DFT results

With DFT (r2SCAN), we obtain for hexagonal La3AuSnS7 (P6_3, No. 173) (remark: signs depend on the cell's orientation) an electro-optic tensor element r33 of 0.93 pm/V, an electro-optic tensor element r51 of 0.71 pm/V, an electro-optic tensor element r41 of -0.21 pm/V and an electro-optic tensor element r13 of -0.11 pm/V. With r2SCAN and r2SCAN+rVV10, we obtain for BiGaTe (Pm) (remark: signs depend on the cell's orientation) an electro-optic tensor element r42 of -0.58 pm/V, an electro-optic tensor element r13 of 0.48 pm/V, an electro-optic tensor element r31 of 0.21 pm/V and an electro-optic tensor element r23 of -0.01 pm/V. Calculations on monoclinic ZnMo2O7 (P2_1, No. 4) with DFT (r2SCAN) (remark: signs depend on the cell's orientation) yield an electro-optic tensor element r41 of 0.84 pm/V and an electro-optic tensor element r63 of 0.57 pm/V. With DFT (r2SCAN), we obtain for sillenite-type Bi12TiO20 (remark: signs depend on the cell's orientation) an electro-optic tensor element r41 of 4.75 pm/V. With r2SCAN and r2SCAN+rVV10, we obtain for orthorhombic SnO (Pmn2_1, No. 31) (remark: signs depend on the cell's orientation) an electro-optic tensor element r23 of 2.48 pm/V, an electro-optic tensor element r42 of 1.66 pm/V, an electro-optic tensor element r33 of 0.83 pm/V, an electro-optic tensor element r51 of 0.82 pm/V and an electro-optic tensor element r13 of -0.48 pm/V. With DFT (r2SCAN), we obtain for monoclinic YScSi2O7 (C2, No. 5) (remark: signs depend on the cell's orientation) an electro-optic tensor element r12 of 0.08 pm/V and an electro-optic tensor element r22 of -0.07 pm/V. With r2SCAN and r2SCAN+rVV10, we obtain for monoclinic ZnInGaTe2Se2 (C2, No. 5) (remark: signs depend on the cell's orientation) an electro-optic tensor element r12 of 5.17 pm/V, an electro-optic tensor element r61 of 4.84 pm/V, an electro-optic tensor element r43 of -4.36 pm/V, an electro-optic tensor element r32 of -3.16 pm/V, an electro-optic tensor element r22 of 0.87 pm/V and an electro-optic tensor element r41 of -0.12 pm/V. Calculations on monoclinic InAl7N8 (Cm, No. 8) with DFT (r2SCAN) (remark: signs depend on the cell's orientation) yield an electro-optic tensor element r42 of -0.09 pm/V, an electro-optic tensor element r33 of 0.04 pm/V, an electro-optic tensor element r13 of 0.03 pm/V and an electro-optic tensor element r51 of 0.00 pm/V. With DFT (r2SCAN), we obtain for hexagonal Ba2Ge5Si3O18 (P-6, No. 174) (remark: signs depend on the cell's orientation) an electro-optic tensor element r22 of -1.01 pm/V and an electro-optic tensor element r11 of -0.06 pm/V. With DFT (r2SCAN), we obtain for triclinic TaSeO5 (P1, No. 1) (remark: signs depend on the cell's orientation) an electro-optic tensor element r52 of -0.42 pm/V, an electro-optic tensor element r61 of -0.40 pm/V, an electro-optic tensor element r21 of 0.23 pm/V, an electro-optic tensor element r31 of 0.18 pm/V, an electro-optic tensor element r32 of -0.15 pm/V and an electro-optic tensor element r13 of -0.09 pm/V. Calculations on α-Pb3V2O8 (C2, No. 5) with DFT (r2SCAN) (remark: signs depend on the cell's orientation) yield an electro-optic tensor element r61 of -5.38 pm/V, an electro-optic tensor element r12 of -4.62 pm/V, an electro-optic tensor element r22 of 3.36 pm/V, an electro-optic tensor element r41 of 3.23 pm/V, an electro-optic tensor element r52 of 2.30 pm/V and an electro-optic tensor element r43 of -2.18 pm/V. Calculations on Nb2O2(Se2O5)(SeO3)2 (Pc) with DFT (r2SCAN) (remark: signs depend on the cell's orientation) yield an electro-optic tensor element r51 of -0.39 pm/V, an electro-optic tensor element r11 of -0.37 pm/V, an electro-optic tensor element r31 of -0.24 pm/V and an electro-optic tensor element r13 of -0.22 pm/V. With DFT (r2SCAN), we obtain for YNiSb (F-43m) (remark: signs depend on the cell's orientation) an electro-optic tensor element r41 of 2.11 pm/V. Calculations on orthorhombic Ba2Lu2O5 (Ima2, No. 46) with DFT (r2SCAN) (remark: signs depend on the cell's orientation) yield an electro-optic tensor element r33 of -3.63 pm/V, an electro-optic tensor element r13 of 2.66 pm/V, an electro-optic tensor element r23 of 1.38 pm/V, an electro-optic tensor element r51 of 1.37 pm/V and an electro-optic tensor element r42 of 0.74 pm/V. With r2SCAN and r2SCAN+rVV10, we obtain for trigonal Mg4CdTe5 (P3m1, No. 156) (remark: signs depend on the cell's orientation) an electro-optic tensor element r33 of 1.45 pm/V, an electro-optic tensor element r13 of -1.15 pm/V, an electro-optic tensor element r51 of -1.05 pm/V and an electro-optic tensor element r22 of 1.04 pm/V. Calculations on triclinic PtSi3As2 (P1, No. 1) with DFT (r2SCAN) (remark: signs depend on the cell's orientation) yield an electro-optic tensor element r63 of -0.78 pm/V, an electro-optic tensor element r22 of 0.53 pm/V, an electro-optic tensor element r32 of 0.47 pm/V, an electro-optic tensor element r11 of -0.45 pm/V, an electro-optic tensor element r43 of 0.32 pm/V and an electro-optic tensor element r23 of -0.30 pm/V. Calculations on orthorhombic BaCaTi2O6 (Amm2, No. 38) with DFT (r2SCAN) (remark: signs depend on the cell's orientation) yield an electro-optic tensor element r42 of -16.6 pm/V, an electro-optic tensor element r51 of -16.5 pm/V, an electro-optic tensor element r23 of -6.78 pm/V, an electro-optic tensor element r13 of -6.58 pm/V and an electro-optic tensor element r33 of -2.88 pm/V. With r2SCAN and r2SCAN+rVV10, we obtain for Cd3ZnTe4 (P-43m) (remark: signs depend on the cell's orientation) an electro-optic tensor element r41 of -5.09 pm/V. Calculations on rhombohedral SnP2Se3S3 (R3, No. 146) with r2SCAN and r2SCAN+rVV10 (remark: signs depend on the cell's orientation) yield an electro-optic tensor element r33 of 4.15 pm/V, an electro-optic tensor element r22 of -3.22 pm/V, an electro-optic tensor element r11 of -1.75 pm/V, an electro-optic tensor element r13 of 0.37 pm/V, an electro-optic tensor element r51 of 0.13 pm/V and an electro-optic tensor element r41 of 0.12 pm/V. Calculations on monoclinic KLaP4O12 (P2_1, No. 4) with DFT (r2SCAN) (remark: signs depend on the cell's orientation) yield an electro-optic tensor element r61 of 0.02 pm/V and an electro-optic tensor element r52 of -0.01 pm/V. With r2SCAN and r2SCAN+rVV10, we obtain for monoclinic In4SiS4 (Cc, No. 9) (remark: signs depend on the cell's orientation) an electro-optic tensor element r11 of -8.62 pm/V, an electro-optic tensor element r31 of -7.26 pm/V, an electro-optic tensor element r33 of -6.54 pm/V, an electro-optic tensor element r21 of -3.81 pm/V, an electro-optic tensor element r53 of -3.14 pm/V and an electro-optic tensor element r42 of -1.61 pm/V. Calculations on monoclinic CuCdAlTe3 (Cm, No. 8) with r2SCAN and r2SCAN+rVV10 (remark: signs depend on the cell's orientation) yield an electro-optic tensor element r11 of -4.38 pm/V, an electro-optic tensor element r33 of 3.13 pm/V, an electro-optic tensor element r31 of 2.79 pm/V, an electro-optic tensor element r53 of 2.62 pm/V, an electro-optic tensor element r21 of 2.32 pm/V and an electro-optic tensor element r42 of -2.11 pm/V. Calculations on monoclinic MgZnS2 (Cm, No. 8) with DFT (r2SCAN) (remark: signs depend on the cell's orientation) yield an electro-optic tensor element r23 of -0.17 pm/V, an electro-optic tensor element r42 of -0.07 pm/V, an electro-optic tensor element r53 of -0.07 pm/V and an electro-optic tensor element r31 of 0.02 pm/V. With DFT (r2SCAN), we obtain for half-Heusler TiRhSb (F-43m) (remark: signs depend on the cell's orientation) an electro-optic tensor element r41 of -1.24 pm/V.